Computed values

a layer of atomic F on the Al/Sc-terminated Al3Sc(111) surface, 10.3 F atoms/nm² | r2SCAN+rVV10 on rescaled rev-vdW-DF2 geometries (remark: the same calculation in rev-vdW-DF2 missed its lab check on pure metals; metastable, as a structure with a displaced host atom lies lower) | mean adsorption energy per F atom (F taken from gaseous HF minus ½ H2, negative if exothermic) -1.95 eV
layer of atomic F on the Mo(110) surface, fluorine coverage 5.3 nm⁻² | RPBE on rescaled rev-vdW-DF2 geometries (remark: the same calculation in rev-vdW-DF2 missed its lab check on pure metals) | mean adsorption energy per F atom (F taken from gaseous HF minus ½ H2, negative if exothermic) -1.06 eV
layer of atomic F on the Cu(111) surface, fluorine coverage 9.9 nm⁻² | r2SCAN+rVV10 on rescaled rev-vdW-DF2 geometries (remark: the same calculation in rev-vdW-DF2 missed its lab check on pure metals) | mean adsorption energy per F atom (F taken from gaseous HF minus ½ H2, negative if exothermic) -0.32 eV
layer of atomic F on the Si-terminated CoSi2(111) surface, fluorine coverage 10.1 nm⁻² | BEEF-vdW on rescaled rev-vdW-DF2 geometries (remark: the same calculation in rev-vdW-DF2 missed its lab check on pure metals; the thin clean slab is slightly more stable with its upper planes slid) | mean adsorption energy per F atom (F taken from gaseous HF minus ½ H2, negative if exothermic) -1.15 eV
layer of atomic F on the Al-terminated θ-CuAl2(001) surface, fluorine coverage 5.5 nm⁻² | rev-vdW-DF2 (remark: this method missed its lab check on pure metals) | mean adsorption energy per F atom (F taken from gaseous HF minus ½ H2, negative if exothermic) -1.79 eV
layer of atomic F on the Al/Ir-terminated IrAl(110) surface, fluorine coverage 9.8 nm⁻² | rev-vdW-DF2 (remark: this method missed its lab check on pure metals; the layer reconstructs the surface, and other reconstructions may be lower) | mean adsorption energy per F atom (F taken from gaseous HF minus ½ H2, negative if exothermic) -0.81 eV
layer of atomic F on the Rh(111) surface, fluorine coverage 10.6 nm⁻² | r2SCAN+rVV10 on rescaled rev-vdW-DF2 geometries (remark: the same calculation in rev-vdW-DF2 missed its lab check on pure metals; the slab may have a lower magnetic state) | mean adsorption energy per F atom (F taken from gaseous HF minus ½ H2, negative if exothermic) 0.16 eV
a layer of atomic F on the Ir(111) surface, 5.2 F atoms/nm² | BEEF-vdW on rescaled rev-vdW-DF2 geometries (remark: the same calculation in rev-vdW-DF2 missed its lab check on pure metals; metastable, as a structure with another adatom moved lies lower) | mean adsorption energy per F atom (F taken from gaseous HF minus ½ H2, negative if exothermic) 0.29 eV